{"formula": "TiNb(100) surface", "sg": "Cmmm, #65", "case": "8.2 Å film", "xc": "SevenNet-0 (machine-learned potential)", "surface energy [J m⁻²]": 2.19}
{"formula": "Ba2LaSbO6(010) surface", "sg": "C2/m, #12", "case": "12.1 Å film", "xc": "MACE-MPA-0 (machine-learned potential)", "surface energy [J m⁻²]": 1.21}
{"formula": "BaCuTeF", "sg": "P4/nmm", "case": "(100) surface, 6.5 Å film", "xc": "MS2", "remark": "doubtful: it includes the strain energy of another functional's geometry", "surface energy [J m⁻²]": 0.44}
{"formula": "C11b Cr2Al(100) surface", "sg": "I4/mmm, #139", "case": "5.8 Å film", "xc": "PET-OMat-S (machine-learned potential)", "surface energy [J m⁻²]": 2.61}
{"formula": "GeSc2SeTe3", "sg": "Imm2", "case": "(010) surface, 14.5 Å film", "xc": "r2SCAN+rVV10", "surface energy [J m⁻²]": 0.46}
{"formula": "Mg2Cl3Br", "sg": "P-6m2", "case": "(11-20) surface, 10.8 Å film", "xc": "PET-OMAD-S (machine-learned potential)", "surface energy [J m⁻²]": 0.07}
{"formula": "dhcp Pd(0001) surface", "sg": "P6_3/mmc, #194", "case": "4.5 Å film", "lab value": "Pd (fcc, Fm-3m): mean surface energy 2.1 J/m²", "xc": "optB88-vdW", "surface energy [J m⁻²]": 1.57}
{"formula": "Cd2HgS2Se", "sg": "Cm", "case": "(010) surface, 8.3 Å film", "xc": "DFT (LDA)", "surface energy [J m⁻²]": 0.42}